First-principles data

With HSE06//r²SCAN+rVV10, we obtain for the reaction 1/2 I2(g) → I(surface) on clean p(2×2)-reconstructed Ge(100) surface with asymmetric (buckled) dimers after uptake of 9.4 I atoms/nm² (surface area of 1.28 nm² per cell) (remark: r2SCAN+rVV10 missed its lab check on metals; a rebuilt layer, which a real surface needn't reach) a mean reaction energy (from zero up to this coverage) of -0.89 eV and a mean reaction energy (from 7.8 per nm² up to this coverage) of -0.27 eV.
With rev-vdW-DF2//r²SCAN+rVV10, we obtain for the reaction Br(g) → Br(surface) on bare 2×2-reconstructed Si(111) containing adatoms and rest atoms, following bromine adsorption to 11.7 × 10¹⁴ cm⁻² (surface area of 1.53 nm² per cell) (remark: r2SCAN+rVV10 missed its lab check on metals; a rebuilt layer, which a real surface needn't reach; this coverage is unstable against its neighbours, or a lower structure was missed) a mean reaction energy (from zero up to this coverage) of -2.88 eV.
With r²SCAN+rVV10, we obtain for the reaction O(surface) + 2 HCl(g) → 2 Cl(surface) + H2O(g) on Cl-substituted a-Al2O3 (initially bare, 7.2 O nm⁻² replaced, 2 Cl for each) (surface area of 1.11 nm² per cell) (remark: not checked against measurements; a rebuilt layer, which a real surface needn't reach; one patch of a glass that a learned potential made) a mean reaction energy (from 5.4 per nm² up to this coverage) of 0.13 eV.
Calculations on the reaction O(g) → O(surface) on initially unpassivated palladium (111) surface with oxygen adsorbed to an areal density of 3.8 atoms/nm² (surface area of 0.79 nm² per cell) with rev-vdW-DF2//r²SCAN+rVV10 (remark: r2SCAN+rVV10 missed its lab check; its electronic state is in doubt; r2SCAN+rVV10's magnetism here may be an artefact) yield a mean reaction energy (from zero up to this coverage) of -4.49 eV.
With r²SCAN+rVV10, we obtain for the reaction O(g) → O(surface) on initially unpassivated niobium (110) surface with oxygen adsorbed to an areal density of 9.8 atoms/nm² (surface area of 0.92 nm² per cell) (remark: this method missed its lab check) a mean reaction energy (from zero up to this coverage) of -7.82 eV.
With RPBE//r²SCAN+rVV10, we obtain for the reaction HCl(g) → HCl(surface, split or whole) on OH/H2O-terminated GaN(0001) (3:1, one ligand on every top Ga) after HCl adsorption at 3.8 nm⁻² (surface area of 1.05 nm² per cell) (remark: not checked against measurements; a rebuilt layer, which a real surface needn't reach; the polar slab has an unscreened field; the starting surface has a lower form) a mean reaction energy (from zero up to this coverage) of -1.17 eV and a mean reaction energy (from 1.9 per nm² up to this coverage) of -0.76 eV.
Calculations on the reaction H(surface) + HCl(g) → Cl(surface) + H2(g) on diamond(100)-(2×1), with one H on each dimer atom, after replacing 4.0 H per nm² by Cl (surface area of 1.01 nm² per cell) with RPBE//r²SCAN+rVV10 (remark: r2SCAN+rVV10 missed its lab check on metals) yield a mean reaction energy (from zero up to this coverage) of 0.98 eV and a mean reaction energy (from 1.0 per nm² up to this coverage) of 0.99 eV.
With RPBE//r²SCAN+rVV10, we obtain for the reaction 1/2 H2(g) → H(surface) on initially unpassivated ruthenium (10-10) surface with hydrogen adsorbed to an areal density of 2.2 atoms/nm² (surface area of 0.92 nm² per cell) (remark: r2SCAN+rVV10 missed its lab check; its electronic state is in doubt; r2SCAN+rVV10's magnetism here may be an artefact) a mean reaction energy (from zero up to this coverage) of -0.42 eV and a mean reaction energy (from 1.1 per nm² up to this coverage) of -0.43 eV.